crystal; symmetry; system; functional; lattice constant a [Å]; lattice constant c [Å]; mean distance from the doped site to its 12 nearest neighbours [Å]; change in volume per atom [%]
Ru2Co7Cu7; P3m1; Fe substituting for Co (site 6 of 7), 4.76% Fe; r²SCAN; 2.548; 33.13; 2.555; 0.315